A nanosheet of trigonal InGaSeTe in P3m1, No. 156 (thickness of 2 layers) was studied in HSE06@PBE (remark: doubtful), where its ionization potential equals 5.68 eV.
a (001)-oriented epsilon-Ti2N surface (6.0-Å-thick slab) was studied in DFT-r2SCAN (remark: doubtful: it includes the strain energy of another functional's geometry), where its γ_surf equals 2.90 J m-2.
Within PBE+D3, the Hg_{Al} defect in orthorhombic AlBN2 in Pmc2_1, No. 26 (doped with 25% mercury) is found to have a computed largest gap near EF of 2.474 eV and a computed ε(lowest unoccupied) − ε(highest occupied) of 0.000 eV.
monoclinic CuAl6 in C2/m, No. 12 was studied in DFT-PBE, where its density of states within about 0.2 eV of the Fermi energy equals 0.377 states/eV per atom.
The Sb_{Sn} defect in rhombohedral Sn3SiO8 in R-3, No. 148 (site fraction 1/6) was studied in DFT-PBEsol (remark: doubtful: the moment doesn't fit the electron count, so bands are partly filled on this k-mesh), where its total magnetic moment per cell equals 0.529 μB and its largest single-site spin moment (m_max) equals 0.145 μB.
Within MACE-MPA-0 (machine-learned potential), triclinic Co3RhAg2Cu2 in P1, No. 1 is found to have a bulk modulus B0 of 140 GPa.
Within DFT-PBEsol, ZnTe in F-43m is found to have a computed band gap of 1.24 eV. In experiments on it, the band gap is 2.28 eV (298 K).
a (100)-oriented monoclinic Te5Se surface in C2, No. 5 (5.9-Å-thick slab) was studied in DFT-PBEsol, where its γ_surf equals 0.35 J m-2.
a (001)-oriented ε-FeSi surface in P2_13, No. 198 (11.1-Å-thick slab) was studied in PET-MAD-S 1.6 (machine-learned potential), where its γ_surf equals 2.68 J m-2.
NiAs-type CrTe was studied in DFT-PBEsol, where its formation energy per atom equals 0.06 eV atom⁻¹.
a (100)-oriented orthorhombic Si3GeSn2 surface in Imm2, No. 44 (hydrogen-terminated film, 4.1 Å thick) was studied in DFT-PBEsol, where its computed band gap equals 1.36 eV.
hexagonal TiB2 was studied in DFT-r2SCAN, where its lattice parameter along the a axis equals 3.025 Å and its unit-cell edge length c equals 3.222 Å. In experiments on it, a = 3.026, c = 3.213 Å (AlB2 type (C32), X-ray diffraction).
Within DFT-PBEsol, orthorhombic Y3Sb2As in Immm, No. 71 is found to have a density of states within about 0.4 eV of the Fermi energy of 0.167 states/eV per atom.
a (11-20)-oriented rhombohedral In2PSb surface in R3m, No. 160 (8.8-Å-thick slab) was studied in DFT-PBEsol, where its ionization potential equals 4.86 eV.
Within DFT-PBEsol, a neutral Bi vacancy in CoBi in P63/mmc (32-atom cell, Co-rich) is found to have a ΔEf of 3.33 eV.
tetragonal GeHf2SnO8 in P-4m2, No. 115 was studied in DFT-PBEsol (remark: doubtful), where its directionally averaged hole effective mass (harmonic mean) equals 3.810 m₀.